DFT results

Within r2SCAN, Ga$_{2}$Cu$_{5}$Pd [Pbam, #55] is found to have a density ρ of 9.29 g/cm³, an E$_{compound}$ − E$_{competing}$ phases of 34 meV per atom, an atomization energy per atom of 3.84 eV/atom and an electronic density of states at the Fermi level N(E$_{F}$) of 0.32 per eV per atom.

Cu2MnSnTe4 [I-42m] was studied in r2SCAN, where its density ρ equals 5.73 g/cm³, its E$_{compound}$ − E$_{competing}$ phases equals 18 meV per atom and its atomization energy per atom equals 3.19 eV/atom.

Ga$_{2}$CuLiTe$_{4}$ [I-4, #82] was studied in r²SCAN+rVV10, where its density ρ equals 5.35 g/cm³, its E$_{compound}$ − E$_{competing}$ phases equals 10 meV per atom and its atomization energy per atom equals 3.24 eV/atom.

Within r2SCAN, lithium lead triiodide (LiPbI$_{3}$) [P-3, #147] is found to have a density ρ of 5.16 g/cm³ and an atomization energy per atom of 2.62 eV/atom.

GaZn$_{2}$O$_{2}$N [Cmc2$_{1}$, #36] was studied in r²SCAN+rVV10, where its density ρ equals 5.88 g/cm³, its E$_{compound}$ − E$_{competing}$ phases equals 18 meV per atom and its atomization energy per atom equals 4.15 eV/atom.

Ni$_{5}$AsSe$_{2}$ [I4/mmm, #139] was studied in r2SCAN, where its density ρ equals 7.31 g/cm³, its E$_{compound}$ − E$_{competing}$ phases equals 17 meV per atom, its atomization energy per atom equals 4.16 eV/atom and its electronic density of states at the Fermi level N(E$_{F}$) equals 0.76 per eV per atom.

Within r2SCAN, ReGaCa$_{2}$O$_{6}$ [P2$_{1}$/c, #14] is found to have a density ρ of 6.37 g/cm³, an E$_{compound}$ − E$_{competing}$ phases of 29 meV per atom, an atomization energy per atom of 5.63 eV/atom and an electronic density of states at the Fermi level N(E$_{F}$) of 0.07 per eV per atom.

Within r2SCAN, NbScN$_{2}$ [P6$_{3}$/mmc, #194] is found to have a density ρ of 6.38 g/cm³, an E$_{compound}$ − E$_{competing}$ phases of -107 meV per atom and an atomization energy per atom of 6.88 eV/atom.

Within r2SCAN, HgGa4As4S [Cm] is found to have a density ρ of 5.77 g/cm³, an E$_{compound}$ − E$_{competing}$ phases of 12 meV per atom and an atomization energy per atom of 3.04 eV/atom.

HgTl$_{2}$SiSe$_{4}$ [I-42m, #121] was studied in r2SCAN, where its density ρ equals 7.14 g/cm³, its E$_{compound}$ − E$_{competing}$ phases equals 9 meV per atom and its atomization energy per atom equals 2.91 eV/atom. In the lab, it shows a density of 7.39 g/cm³ (tetragonal, X-ray density).

Within r2SCAN, cupric arsenate (Cu$_{3}$(AsO$_{4}$)$_{2}$) [P-1, #2] is found to have a density ρ of 5.04 g/cm³, an E$_{compound}$ − E$_{competing}$ phases of -19 meV per atom and an atomization energy per atom of 4.17 eV/atom. When Cu3(AsO4)2 (lammerite, P21/c) is measured, the density is 5.18 g/cm³.

Within r2SCAN, beta-niobium subnitride is found to have a density ρ of 8.21 g/cm³, an E$_{compound}$ − E$_{competing}$ phases of -106 meV per atom, an atomization energy per atom of 6.94 eV/atom and an electronic density of states at the Fermi level N(E$_{F}$) of 0.37 per eV per atom. When Nb2N (hexagonal close-packed, P63/mmc) is measured, the density is 8.08 g/cm³ (pycnometry).

AgGa5Se4S4 [P-4] was studied in r2SCAN, where its density ρ equals 4.60 g/cm³, its E$_{compound}$ − E$_{competing}$ phases equals 15 meV per atom and its atomization energy per atom equals 3.48 eV/atom.

RuZr$_{3}$Ca$_{8}$O$_{16}$ [C2/m, #12] was studied in r2SCAN, where its density ρ equals 4.34 g/cm³, its E$_{compound}$ − E$_{competing}$ phases equals 10 meV per atom and its atomization energy per atom equals 6.26 eV/atom.

Within r²SCAN+rVV10, RuAgF$_{7}$ [P2$_{1}$/c, #14] is found to have a density ρ of 4.65 g/cm³, an E$_{compound}$ − E$_{competing}$ phases of -2 meV per atom and an atomization energy per atom of 3.56 eV/atom.

Within r²SCAN+rVV10, UNaCl$_{6}$ [C2/m, #12] is found to have a density ρ of 3.46 g/cm³, an E$_{compound}$ − E$_{competing}$ phases of -32 meV per atom and an atomization energy per atom of 3.92 eV/atom.

SnCu$_{8}$ [I4/mmm, #139] was studied in r2SCAN, where its density ρ equals 9.19 g/cm³, its E$_{compound}$ − E$_{competing}$ phases equals 39 meV per atom, its atomization energy per atom equals 3.79 eV/atom and its electronic density of states at the Fermi level N(E$_{F}$) equals 0.29 per eV per atom.

Within r²SCAN+rVV10, Tl$_{6}$SeS$_{2}$ [P31m, #157] is found to have a density ρ of 8.58 g/cm³, an E$_{compound}$ − E$_{competing}$ phases of -3 meV per atom and an atomization energy per atom of 2.98 eV/atom.

Within r2SCAN, AlAgMg$_{2}$ [Cmcm, #63] is found to have a density ρ of 4.05 g/cm³, an E$_{compound}$ − E$_{competing}$ phases of 15 meV per atom, an atomization energy per atom of 2.59 eV/atom and an electronic density of states at the Fermi level N(E$_{F}$) of 0.27 per eV per atom.

Bi$_{2}$AsS$_{2}$ [C2/m, #12] was studied in r²SCAN+rVV10, where its density ρ equals 7.19 g/cm³, its E$_{compound}$ − E$_{competing}$ phases equals 15 meV per atom and its atomization energy per atom equals 3.16 eV/atom.

Ba3Mn2O8 [R-3m] was studied in r2SCAN, where its density ρ equals 5.34 g/cm³, its E$_{compound}$ − E$_{competing}$ phases equals -62 meV per atom and its atomization energy per atom equals 5.28 eV/atom. As measured, it has a density of 5.25 g/cm³.

Within r2SCAN, PbGd [P4/mmm, #123] is found to have a density ρ of 10.67 g/cm³, an E$_{compound}$ − E$_{competing}$ phases of 16 meV per atom, an atomization energy per atom of 4.06 eV/atom and an electronic density of states at the Fermi level N(E$_{F}$) of 0.43 per eV per atom.

MgMn$_{2}$P$_{2}$O$_{8}$ [P-1, #2] was studied in r²SCAN+U, where its density ρ equals 3.43 g/cm³ and its E$_{compound}$ − E$_{competing}$ phases equals 33 meV per atom.

Mn4FeAl5 [P4/mmm] was studied in r2SCAN, where its density ρ equals 4.99 g/cm³, its E$_{compound}$ − E$_{competing}$ phases equals 12 meV per atom, its atomization energy per atom equals 3.86 eV/atom and its electronic density of states at the Fermi level N(E$_{F}$) equals 0.46 per eV per atom.

Zr$_{4}$HfN$_{6}$ [Cmcm, #63] was studied in PBEsol, where its density ρ equals 7.94 g/cm³, its E$_{compound}$ − E$_{competing}$ phases equals 34 meV per atom and its electronic density of states at the Fermi level N(E$_{F}$) equals 0.27 per eV per atom.

Sc2Ge3 [Immm] was studied in r2SCAN, where its density ρ equals 5.41 g/cm³, its E$_{compound}$ − E$_{competing}$ phases equals 54 meV per atom, its atomization energy per atom equals 4.60 eV/atom and its electronic density of states at the Fermi level N(E$_{F}$) equals 0.45 per eV per atom.

NaZn2InTe4 [I-42m] was studied in r²SCAN+rVV10, where its density ρ equals 4.99 g/cm³, its E$_{compound}$ − E$_{competing}$ phases equals 59 meV per atom and its atomization energy per atom equals 2.72 eV/atom.

Within HSE06+D3, W$_{7}$ZrS$_{16}$ [R3m, #160] is found to have a density ρ of 7.69 g/cm³ and an E$_{compound}$ − E$_{competing}$ phases of 88 meV per atom.

Within r2SCAN, ordered Hf$_{0.25}$Ti$_{0.75}$C [Pm-3m, #221] is found to have a density ρ of 7.12 g/cm³, an E$_{compound}$ − E$_{competing}$ phases of 54 meV per atom, an atomization energy per atom of 7.31 eV/atom and an electronic density of states at the Fermi level N(E$_{F}$) of 0.11 per eV per atom.

Within r²SCAN+rVV10, C$_{4}$N$_{5}$S$_{3}$ [P2$_{1}$/c, #14] is found to have a density ρ of 2.25 g/cm³, an E$_{compound}$ − E$_{competing}$ phases of 297 meV per atom and an atomization energy per atom of 5.06 eV/atom.

Within r²SCANh, MnCu$_{16}$Ba$_{7}$O$_{16}$ [I-42m, #121] is found to have a density ρ of 6.02 g/cm³ and an E$_{compound}$ − E$_{competing}$ phases of 67 meV per atom.

Within r2SCAN, Zr$_{32}$SiTe$_{31}$ [Cm, #8] is found to have a density ρ of 7.27 g/cm³, an E$_{compound}$ − E$_{competing}$ phases of 43 meV per atom, an atomization energy per atom of 5.01 eV/atom and an electronic density of states at the Fermi level N(E$_{F}$) of 0.34 per eV per atom.